{"formula": "Nb2SSe2Te", "sg": "P3m1, #156", "case": "P3m1 ordering, 31% unlike pairs", "xc": "DFT-LDA", "remark": "doubtful: it includes the strain energy of another functional's geometry", "energy relative to the P3m1 ordering with 8% unlike pairs [meV/atom]": 1.151}
{"formula": "Mo2SSe2Te", "sg": "P3m1, #156", "case": "P3m1 ordering, 4% unlike pairs", "xc": "PBE0", "remark": "doubtful: it includes the strain energy of another functional's geometry", "energy relative to the P3m1 ordering with 8% unlike pairs [meV/atom]": 1.287}